At the DD-RSH-CAM level, Sn replacing Nb in zeta-Nb<sub>2</sub>O<sub>5</sub> shows a magnitude of the Sn displacement from its lattice site for defect charge +1 of 0.17 Å.
At the harmonic transition-state theory on r2SCAN+rVV10//rev-vdW-DF2 level, NH<sub>3</sub>* dissociation to NH<sub>2</sub>* and H* on the PhEt-covered Ru(10-15) surface (1.8 PhEt/nm²) (1.69 nm² cell, PhEt: ethylbenzene) (remark: the same calculation in rev-vdW-DF2 missed its lab check on clean surfaces' barriers) shows a log10 of the forward rate coefficient in s⁻¹ at 200 °C of 4.0, a log10 of the forward rate coefficient in s⁻¹ at 300 °C of 5.6, a log10 of the forward rate coefficient in s⁻¹ at 400 °C of 6.8 and a 300 °C reverse rate constant per site at unit coverages, log10(k/s⁻¹) of -2.5.
At the CCSD(T)//ωB97X-D3(BJ) level, the gas-phase dissociative electron attachment e⁻ + TaCl4(SMe) → TaCl4 + SMe⁻ (remark: not checked against measurements) shows an E<sub>th</sub> (thermochemical, 0 K) of 0.99 eV.
According to RPBE on r2SCAN geometries, the recoil ejection of H from the surface of hydroxylated anatase TiO2(001), with 4.7 terminal OH per nm² (momentum imparted along the outward normal to the topmost atom, H, held to the surface by 1 H-O bond, 1.28 nm² surface cell at 0 K) (remark: not checked against measurements) has a rigid dissociation energy for loss of neutral H (no atoms relaxed) of 5.12 eV.
According to HISS, C on O's site next to Si on Hf's site in monoclinic HfO2 in P21/c (on the O site with 4 Hf neighbours at a mean 2.20 Å, net spin 1 μB at charge -1 and 0 μB at charge -2) (remark: one charge is never the lowest (negative U)) has a generalised configuration coordinate offset ΔQ between the -1 and -2 charge states of 2.62 amu^½ Å and a maximum atomic displacement between charge states -1 and -2 of 0.13 Å.
According to r2SCAN, a Si-on-C antisite adjacent to F replacing C in 4H-SiC (4H host, defect of charge +1 at the C site having 4 Si atoms 1.89 Å away) (remark: such values missed their lab check) has a C 1s binding-energy shift from the defect-free crystal in the initial-state approximation (average of 2 atoms 2.5 Å from the defect center) of 0.39 eV, a C 1s binding energy shift relative to defect-free bulk in the initial-state approximation (single atom 3.3 Å from the defect centre) of 0.88 eV, a C 1s binding energy shift relative to defect-free bulk in the initial-state approximation (single atom 3.4 Å from the defect centre) of 0.93 eV, a C 1s binding-energy shift from the defect-free crystal in the initial-state approximation (average of 2 atoms 3.8 Å from the defect center) of 0.41 eV and a C 1s binding energy shift relative to defect-free bulk in the initial-state approximation (single atom 4.4 Å from the defect centre) of 0.75 eV.
At the r2SCAN+rVV10 on rev-vdW-DF2 geometries level, an ordered monolayer of the thiol C10H5F17S (R-SH → RS* + ½ H2, R = 1H,1H,2H,2H-perfluorodecyl) on bare WC(0001), ending in W (grafting density 2.28 molecules/nm², 1 per simulation cell) (remark: this kind of calculation missed its lab check; such changes were mostly too negative) shows a change in work function after coating (Δφ) of -1.03 eV.
According to HSE06, S at a substitutional site adjacent to S at a substitutional site in Si (charge +1, spin 1/2, about D3d symmetry, nucleus: Si with 4 Si at 2.35 to 2.37 Å, 5.91 Å from the atom with the most spin, mean of 12 alike) (remark: probably depends on the cell's size; sensitive to the k-mesh) has a net spin within the atom's Voronoi cell of 0.006 electrons, an atomic s spin population ρ<sub>s</sub> (PAW sphere) of 0.001 electrons and an integrated p spin density inside the atomic PAW sphere of 0.001 electrons.
At the RPBE//r2SCAN+rVV10 level, the reaction AlBr2* + F* + HBr(g) → AlBr3* + HF(g) at a top Al atom (originally bonded to 6 F) on α-AlF<sub>3</sub>(01-12) at its sixfold-coordinated site (1.92 nm² supercell) (remark: not checked against measurements; a state may be metastable) shows a ΔE<sub>uptake</sub> of the ligand of 1.52 eV.
According to r2SCAN+rVV10, a rearranged form of amorphous Si3N4 with NH2 and NH, after adsorbing 1.7 HCl per nm² (1.16 nm² cell) (remark: a rebuilt layer, which a real surface needn't reach; one patch of a glass that a learned potential made; the starting surface has a lower form) has a mean Bader charge before modification of surface N bonded to 1 H of the added atoms of -1.98 e and an avg. Bader partial charge, surface N carrying 1 added H, after modification of -1.57 e.
According to HSE06, Rh on Al's site in alpha-Al2O3 in R-3c (charge +1, spin 1/2, about C1 symmetry, nucleus: Al with 6 O at 1.83 to 2.01 Å, 2.84 Å from the atom with the most spin) (remark: the isotropic part lacks core polarization) has a ²⁷Al Fermi contact coupling A<sub>iso</sub> of 5.52 MHz and a b(²⁷Al) = (A<sub>∥</sub> − A<sub>iso</sub>)/2 of 1.04 MHz.
At the r2SCAN level, an O atom (of a hydroxyl; neighbours Ga at 1.87 Å (which has 4 O), Zn at 2.00 Å (4 O); H at 1.001 Å; 1.0 Å from the defect) at interstitial H (charge -1; as a hydroxyl; nearest metals Ga at 2.5 Å, Zn at 2.5 Å, In at 3.0 Å, In at 3.0 Å and Ga at 3.0 Å) in amorphous 1:3:6 indium-gallium-zinc oxide (remark: not checked against measurements; a learned potential made the glass; it may ionize in a larger cell; metals trap two of the electrons, and in HSE06 such forms are almost never as stable as charge +1; without the cell's charged background, about 0.2 eV higher per unit of positive charge; with the core hole its sign may differ) shows an initial-state O 1s core-level binding energy shift relative to the O average in the defect-free film of 0.30 eV and an initial-state chemical shift of the O 1s XPS binding energy from the same atom's defect-free value of -0.02 eV.
According to optB88-vdW//rev-vdW-DF2, the reaction Rh(Me-amd)(CO)2* → Rh(Me-amd)(CO)* + CO* on Rh(111) precovered with 6.4 CH3 per nm² (1.57 nm² cell, Me-amd: N,N'-dimethylacetamidinate) (remark: the same calculation in rev-vdW-DF2 missed its lab check on clean surfaces' barriers; the saddle has no imaginary mode on a rigid slab) has an E<sub>a</sub> from the adsorbed reactant of 0.05 eV and a TS energy shift, covered minus clean surface, gas-referenced of 0.69 eV.
According to r2SCAN+rVV10, a C atom (in C2H5; bonded to 3 H and C) of the adsorbed product of the step ZnEt2 → ZnEt* + Et* on clean wurtzite ZnO(10-10) (areal coverage of 0.75 per square nanometer) (remark: the product may have lower forms) has a r(C-H) of 1.10 Å, an internuclear distance of the carbon-carbon bond of 1.53 Å and a height relative to the topmost heavy atom of the surface before adsorption of 2.3 Å.
According to r2SCAN+rVV10, the reaction S(g) → S(surface) on S-adsorbed Nb(110) (θ = 4.3 S/nm², initially adsorbate-free surface) (0.92 nm² supercell) (remark: this method missed its lab check) has a coverage-averaged reaction energy, 0 → this coverage of -6.85 eV.
According to rev-vdW-DF2, an ordered monolayer of the carboxylic acid C12H22O2 (R-COOH → RCOO* + ½ H2, R = undec-10-enyl) on (111) face of bare silver (remark: this kind of calculation missed its lab check) has a surface coverage that minimizes the energy per molecule (out of 3.97, 4.63 and 5.56) of 5.56 molecules/nm².